- ZrMoSi [Pnma], (100) surface, 13.9 Å film: BLYP (remark: doubtful: it includes the strain energy of another functional's geometry) surface energy 2.3 J/m²